Simulation summary

| Crystal | Space group | Case | Method | Remark | Result |
|---|---|---|---|---|---|
| tantalum nitride | P-62m, No. 189 | tungsten atom occupying a tantalum lattice site (W_Ta), lowest-energy inequivalent site | r2SCAN | - | W Bader charge 0.79 e; local magnetic moment on W 0 μB; relaxation volume ΔV_rel -1.0 Å3; shortest tungsten-nitrogen distance 2.01 Å |
| adsorbate-free W(110) | - | surface W atom (bonded to 10 W, and to N of the adsorbate; 0.1 Å above the adsorbate-free surface's top heavy atom; one of 2 alike) beside the adsorbed product of the step NMe2* → MeN=CH2* + H* (earlier: NMe2 is adsorbed alone), areal coverage of 0.88 per square nanometer | r²SCAN on r²SCAN+rVV10 geometries | the product may have lower forms | atoms-in-molecules (AIM) charge on W in the ground state 0.25 e; Q_Bader of W (final state, incl. core-hole charge) -0.32 e; spread of the W 4f7/2 initial-state shifts across like atoms (highest minus lowest) 0.13 eV |
| bare Co(0001) | - | W atom (in F5W; bonded to 5 F, and to Co of the surface) of the adsorbed product of the step WF6 → WF5* + F*, coverage 1.19 per nm² | r²SCAN on r²SCAN+rVV10 geometries | the product may have lower forms | atoms-in-molecules (AIM) charge on W in the ground state 2.37 e; Q_Bader of W (final state, incl. core-hole charge) 1.97 e; ground-state spin moment on the tungsten atom -0.36 μB; local spin moment m_s(W) with the core hole present 0.63 μB; adsorbate Bader electron gain in the core-hole state (overstates charge transfer) 1.24 |
| an extra W atom in amorphous Zr2Al2O7 | - | charge +5, mean over cells' lowest sites | r2SCAN | a learned potential made the glass | q_Bader(W) 2.83 e; total spin moment M_tot 1 μB |
| adsorbate-free Cu(100) | - | W atom (in C5O5W; bonded to 5 C, and to 4 Cu of the surface) of reacted W(CO)6 (split into C5O5W (on Cu) and CO (on Cu)), areal coverage of 0.99 per square nanometer | r²SCAN on r²SCAN+rVV10 geometries | other products may be lower | atoms-in-molecules (AIM) charge on W in the ground state 1.38 e; Q_Bader of W (final state, incl. core-hole charge) 1.03 e; adsorbate Bader electron gain in the core-hole state (overstates charge transfer) 0.91 |